formula; space group; method; remark; highest zone-center phonon [cm-1]
Ba2BiNbO6; R-3; r2SCAN meta-GGA; without LO-TO splitting; 753